{"formula": "BiCl8Mn2Rb", "sg": "#2", "xc": "r2SCAN+U+rVV10", "electron DOS effective mass [m0]": 3.7, "electron effective density of states (Nc) at 300 K [cm⁻³]": 1.8e+20, "ΔE to next CB (same spin) [eV]": 0.15, "mh* [m0]": 23, "mh* (DOS) [m0]": 10, "VB effective density of states at 300 K [cm⁻³]": 8.4e+20}
{"formula": "LiCrSnF6", "sg": "P312", "xc": "r2SCAN+U", "electron DOS effective mass [m0]": 1.8, "electron effective density of states (Nc) at 300 K [cm⁻³]": 6.3e+19, "ΔE to next CB (same spin) [eV]": 0.54, "separation between the spin-up and spin-down conduction band minima [eV]": 0.93, "mh* [m0]": 2.1, "mh* (DOS) [m0]": 2.2}